Computed values

* Ag₂CuSn (C2/m, monoclinic): DFT (LDA) D(E) averaged from about 0.4 eV below to about 0.4 eV above E_F 0.306 states/eV per atom
* Co2AgAl (Fmmm): PBEsol+SOC D(E) averaged from about 0.4 eV below to about 0.4 eV above E_F 1.349 states/eV per atom, maximum local spin moment 1.179 μ_B, maximum absolute site-resolved orbital moment m_orb 0.100 μ_B
* CdIn₃Mg₂Sc₆ (C2/m, monoclinic): SOGGA11 D(E) averaged from about 0.4 eV below to about 0.4 eV above E_F 0.924 states/eV per atom
* LuScHfC2 (Imm2): DFT (r2SCAN) D(E) averaged from about 0.4 eV below to about 0.4 eV above E_F 0.353 states/eV per atom, highest Γ-point phonon frequency of the simulation cell 626.2 cm^-1, ΔE_mix vs. Immm Sc₂HfC₂ and Immm Lu₂HfC₂ 10.16 meV per atom
* MgTi2O4 (Fd-3m), +1% biaxial strain in the (110) plane: GFN1-xTB (tight binding) D(E) averaged from about 0.4 eV below to about 0.4 eV above E_F 1.124 states/eV per atom, E_strain 1.234 meV per atom, mean in-plane normal stress in the tension-positive convention 1.870 GPa
* Hg₄Mg₂SSe₄Te (C2/m, monoclinic): HISS D(E) averaged from about 0.4 eV below to about 0.4 eV above E_F 0.210 states/eV per atom
* Ag₂P₄Sr₃Zn₂ (P3̄m1, trigonal): DFT-PBEsol D(E) averaged from about 0.4 eV below to about 0.4 eV above E_F 0.114 states/eV per atom, polycrystalline shear modulus in the Voigt-Reuss-Hill approximation 39.53 GPa, polycrystalline Young's modulus (Hill) 98.91 GPa, second-order elastic constant C11 137.1 GPa, second-order elastic constant C12 50.74 GPa, second-order elastic constant C13 33.67 GPa
* AgCuHgSe₂SnTe₂ (C2, monoclinic): DFT-PBEsol D(E) averaged from about 0.4 eV below to about 0.4 eV above E_F 0.181 states/eV per atom, polycrystalline shear modulus in the Voigt-Reuss-Hill approximation 16.00 GPa, polycrystalline Young's modulus (Hill) 43.56 GPa, highest Γ-point phonon frequency of the simulation cell 201.0 cm^-1, ΔE_mix vs. Fmm2 Ag₂HgSnSe₂Te₂ and Fmm2 Cu₂HgSnSe₂Te₂ -2.980 meV per atom, Poisson's ratio (Hill) 0.361
* In₂NiY (Cmcm, orthorhombic): optB88-vdW D(E) averaged from about 0.4 eV below to about 0.4 eV above E_F 0.499 states/eV per atom
* Y3Au2Zn (P4/mmm): TASK D(E) averaged from about 0.4 eV below to about 0.4 eV above E_F 0.506 states/eV per atom
* AlC₄Mo₆Ru (P6̄m2, hexagonal), with the lattice vectors of Ti₆RuAlC₄: SCAN+rVV10 D(E) averaged from about 0.4 eV below to about 0.4 eV above E_F 0.636 states/eV per atom
* AlGaN₂Sc₆ (Fm3̄m, cubic): MS1 D(E) averaged from about 0.4 eV below to about 0.4 eV above E_F 0.443 states/eV per atom, ΔE_mix vs. Pm3̄m Sc₃GaN and Pm3̄m Sc₃AlN 0.489 meV per atom